Simulation summary

* Fe4Pt2Pd2Ni, (100)-cut slab, ca. 11 Å thick, in the ordered crystal's own setting, outermost Pd sites occupied by Co: HSE06 calculated band gap 0.00 eV
* TiTaWAl (P4mm): PET-OMAD-S (machine-learned potential) bulk modulus 165 GPa
* TiRh2Co (C2/m): PET-OMat-S (machine-learned potential) elastic constant C44 147.8 GPa, Poisson's ratio (Hill average) 0.263, longitudinal speed of sound in a polycrystal 5.869 km/s, transverse speed of sound in a polycrystal 3.326 km/s, elastic Debye temperature 463.6 K
* SrTcO3 (C2/m): HSE06 calculated smallest direct gap 1.583 eV
* V4Cr (R-3m), (10-11) surface, 10.3 Å film: HSEsol work function 3.75 eV
* PdNb2Te5Se (Cm): HISS (remark: doubtful: it includes the strain energy of another functional's geometry) energy of mixing from PdNb2Se6 and PdNb2Te6 in the C2/m structure 5.607 meV/atom
* Nb9Bi2S16 (C2/m), dopants on mutually distant sites: optB88-vdW density of states within about 0.4 eV of the Fermi level 0.517 states/eV per atom
* Ta3Nb3Pt2 (R32), neutral antisite platinum on the niobium sublattice (Pt_Nb), 32 atoms per supercell: HISS density of states within about 0.4 eV of the Fermi level 0.640 states/eV per atom
* CoPd (R-3m): r2SCAN net magnetic moment 1.08 μB per atom [expt.: CoPd (phase not stated): saturation moment per atom = 1.16 μB]
* ScZr4In (C2/m), Hf substituting for Sc, 1 in 6: PBEsol substitution energy 0.27 eV
* AmOCl (P4/nmm): PBEsol+U largest spin moment on one atom 5.340 μB
* SnWSe4 (P2/m): optB88-vdW density of states within about 0.4 eV of the Fermi level 0.456 states/eV per atom
* antifluorite Li2S (Fm-3m), lithium-site cadmium (Cd_Li), site fraction 1/32: LDA net spin moment of the cell 0.972 μB, largest spin moment on one atom 0.176 μB
* YScSb2 (P-3m1), (10-10) face, 14.5-Å-thick slab: LDA calculated band gap 0.00 eV
* BaAl2Ga2O7 (P63/m): PBEsol mean electron effective mass 0.36 electron masses
* GdCuS2 (P2_1/c), (100) face, 12.5-Å-thick slab: r2SCAN electron affinity 3.18 eV